MS2 gives cubic hafnium oxide (remark: doubtful: it includes the strain energy of another functional's geometry) an energy relative to the P21/c structure of 81.12 meV/atom. WC gives fluorite titanium dioxide (Fm-3m) (remark: doubtful: it includes the strain energy of another functional's geometry) an energy relative to the P21/c structure of 222.9 meV/atom. PET-OMat-S (machine-learned potential) gives hexagonal tungsten trioxide (P6/mmm) (remark: doubtful) an energy relative to the P21/c structure of 2.68 meV/atom. GGA-PBE predicts that β-bismuth oxide (remark: doubtful: it includes the strain energy of another functional's geometry) has an energy relative to the P21/c structure of 16.46 meV/atom. GFN1-xTB (tight binding) predicts that zirconium diselenide (ZrSe2) (P42/nmc) has an energy relative to the P21/c structure of 78.17 meV/atom. GGA-PBEsol predicts that zirconium disulfide (ZrS2) (Fm-3m) has an energy relative to the P21/c structure of 223.6 meV/atom.